Li2MgSiSe4 (space group Pmn2_1) by PET-MAD-S 1.6 (machine-learned potential) -> E_form -1.14 eV atom⁻¹
Ca2BeSbBi (space group Cmc2_1) by PET-OMAD-S+D3(BJ) (machine-learned potential) -> E_form -0.67 eV atom⁻¹
SnHfO4 (space group Pnc2) by DFT-r2SCAN -> E_form -2.80 eV atom⁻¹
Be2SrP2 (space group P-3m1) by MS2 -> E_form -0.78 eV atom⁻¹
GaB4AsP3Sb (space group P1) by r2SCAN+rVV10+SOC -> E_form -0.18 eV atom⁻¹
Sn3Pt2Sc3 (space group P-62m) by DFT-HSE06 (remark: doubtful: it includes the strain energy of another functional's geometry) -> E_form -1.02 eV atom⁻¹
TiWSiGe3 (space group C2) by DFT-PBEsol -> E_form -0.29 eV atom⁻¹
Al4CuPdCa2 (space group Amm2) by DFT-HSE06 -> E_form -0.54 eV atom⁻¹
Al5Ga2As2Sb5 (space group R3m) by vdW-DF3-opt2 (remark: doubtful: it includes the strain energy of another functional's geometry) -> E_form -0.22 eV atom⁻¹
YTiB4 (space group Pmmm), 1 + 1 superlattice by DFT-r2SCAN -> E_form -0.78 eV atom⁻¹
RhRbNa2Cl6 (space group R3) by DFT-PBEsol -> E_form -1.40 eV atom⁻¹
Al2RuPt (space group Fm-3m) by DFT-r2SCAN -> E_form -0.98 eV atom⁻¹